With HSE06@PBE, we obtain for InGaSeTe [R3m] a computed Eg^dir of 0.861 eV.
With DFT (LDA), we obtain for V₂WMoSi₈ [Cmm2] a near-Fermi-level density of states (DOS, window half-width ≈ 0.4 eV) of 0.315 states/eV per atom.
Calculations on Ti₄CrC₅ [R3̄m] (ε_biax = -0.5% in the (0001) plane) with LAK yield a computed band gap of 0.0 eV.
With SevenNet-0+D3(BJ) (machine-learned potential), we obtain for In₂Ga₃AlSb₆ [P3m1] a polycrystalline shear modulus in the Voigt-Reuss-Hill approximation of 13.97 GPa, an E_VRH of 37.98 GPa, a second-order elastic constant C11 of 62.27 GPa, a second-order elastic constant C12 of 36.92 GPa, a second-order elastic constant C13 of 33.54 GPa and a second-order elastic constant C33 of 73.63 GPa.
Calculations on Si2GeSn [Pmm2] (+1% biaxial strain in the (001) plane) with PET-MAD-S 1.6 (machine-learned potential) yield an E_strain of 1.657 meV/atom and a mean biaxial stress (tension positive) of 1.085 GPa.
With DFT-PBE, we obtain for CdSiN₂ [P3m1] a D_calc of 5.597 g/cm³, an avg. NN distance rNN of 1.846 Å, an a of 3.155 Å, a lattice constant c of 5.799 Å and an average distance from the Cd site to its 4 nearest neighbors of 2.210 Å.
With DFT-PBE, we obtain for WMoCuAl₅ [P4/mmm] (ε_biax = -0.8% in the (001) plane) a computed band gap of 0.0 eV.
With WC, we obtain for CrMoCN [R3m] a magnetic moment of 0.3 Bohr magnetons per atom.
Calculations on hexagonal Na₂CO₃ with mBJ (remark: doubtful) yield a mh* (harmonic average over directions) of 2.801 m_e.
Calculations on ScCu₂ [I4/mmm] (ε_biax = +1.6% in the (001) plane) with DFT-PBE yield a lattice strain perpendicular to the (001) planes of -1.366 %.
Calculations on Ga4PAs2Sb [Pm] (on the lattice of In4PAs2Sb) with PET-MAD-S 1.6 (machine-learned potential) yield a lowest ω_opt(Γ) (< 0 if imaginary) of 63.18 cm-1.
With DFT-PBE, we obtain for ZrGeSi₂O₈ [P2/m] a me* of 0.67 m_e.